compound, symmetry, theory, result
(012) SnTe3 surface, No. 11, r²SCAN+rVV10, work function 5.02 eV
Fe3Co4Ge2, No. 164, r²SCAN, bulk modulus 179 GPa
Li2GeSe3, Cmc21, r²SCAN, lattice thermal conductivity in its best direction at 300 K by the Boltzmann equation in r2SCAN 3.31 W/(m K)
CsErSe2, No. 166, r²SCAN+rVV10, volume 31.3 Å³/atom
ZrRuCu, Cmcm, r²SCAN, formation energy -0.27 eV/atom
(11-22) Zr10In3Bi3 surface, No. 189, r²SCAN+rVV10, surface energy 1.64 J/m2
1T-ZrSe2, No. 164, r²SCAN+D4, bulk modulus 30 GPa
Zr3GaO, No. 63, "phonons alone in r²SCAN, at 300 K", "mean free path of electrons at 300 K in r2SCAN, with any correction for spin-orbit coupling 4.6 nm; phonon-limited resistivity at 300 K in r2SCAN, with any correction for spin-orbit coupling 41.86 μΩ cm"
Ba2Pt3, No. 164, r²SCAN, volume 34.5 Å³/atom
Ru5Si3, No. 55, r²SCAN, density 9.52 g/cm³; energy above competing phases 38 meV/atom; cohesive energy 6.14 eV/atom; states at Fermi level 0.66 per eV per atom
Ba2Ti6O13, No. 12, r²SCAN, bulk modulus 142 GPa
antifluorite Li2Se, Fm-3m, r²SCAN, bulk modulus 35 GPa